DFT results

Compound & Space group & System & Method & Result & observed \\
\hline
tetragonal Ti2Nb3Co4CuGe5 & I-4m2, tetragonal & temperature: 300 & HSE06 & lattice thermal conductivity along c at 300 K by the Boltzmann equation in HSE06 12.52 W/(m K) & - \\
CsAgCuTaTe4 & Ama2 & temperature: 300 & HSE06 & lattice thermal conductivity along c at 300 K by the Boltzmann equation in HSE06 0.35 W/(m K) & - \\
tetragonal In2AsP & P-4m2, tetragonal & temperature: 300 & HSE06 & lattice thermal conductivity along c at 300 K by the Boltzmann equation in HSE06 45.50 W/(m K) & - \\
orthorhombic MgGeN2 & - & temperature: 300 & HSE06 & lattice thermal conductivity along c at 300 K by the Boltzmann equation in HSE06 71.03 W/(m K); rise in the lattice thermal conductivity in HSE06 at 300 K with one isotope of each element 10.4 % & - \\
ScSbO4 & Cmmm & temperature: 300 & HSE06 & lattice thermal conductivity along c at 300 K by the Boltzmann equation in HSE06 52.86 W/(m K) & - \\
triclinic CuAl3SiAs4Se & P1, triclinic & temperature: 300 & HSE06 & lattice thermal conductivity along c at 300 K by the Boltzmann equation in HSE06 11.49 W/(m K) & - \\
Sr2Sb2O5 & P21/m & temperature: 300 & HSE06 & lattice thermal conductivity along c at 300 K by the Boltzmann equation in HSE06 1.23 W/(m K) & - \\
rhombohedral Ba3Lu2In2O9 & R3, rhombohedral & temperature: 300 & HSE06 & lattice thermal conductivity along c at 300 K by the Boltzmann equation in HSE06 1.66 W/(m K) & - \\
orthorhombic Y4O4S3 & Amm2, orthorhombic & temperature: 300 & HSE06 & lattice thermal conductivity along c at 300 K by the Boltzmann equation in HSE06 3.51 W/(m K) & - \\
orthorhombic IrPS & Pmn21, orthorhombic & temperature: 300 & HSE06 & lattice thermal conductivity along c at 300 K by the Boltzmann equation in HSE06 69.54 W/(m K) & - \\
WO3 & P6 & temperature: 300 & HSE06 & lattice thermal conductivity along c at 300 K by the Boltzmann equation in HSE06 10.27 W/(m K) & - \\
Mg6SiO8 & Fm-3m & temperature: 300 & HSE06 & lattice thermal conductivity along c at 300 K by the Boltzmann equation in HSE06 16.09 W/(m K); rise in the lattice thermal conductivity in HSE06 at 300 K with one isotope of each element 3.1 % & - \\
monoclinic Hg2Cd2GeS6 & Cc, monoclinic & temperature: 300 & HSE06 & lattice thermal conductivity along c at 300 K by the Boltzmann equation in HSE06 1.02 W/(m K) & - \\
La3BiThO4Te & P4/nmm & temperature: 300 & HSE06 & lattice thermal conductivity along c at 300 K by the Boltzmann equation in HSE06 1.88 W/(m K) & - \\
wakefieldite (YVO4) & - & temperature: 300 & HSE06 & lattice thermal conductivity along c at 300 K by the Boltzmann equation in HSE06 11.39 W/(m K) & thermal conductivity 9.5 W/(m K) (single crystal, along c, undoped, approximate literature average) \\
Be4PoTe3 & P-43m & temperature: 300 & HSE06 & lattice thermal conductivity along c at 300 K by the Boltzmann equation in HSE06 44.49 W/(m K) & - \\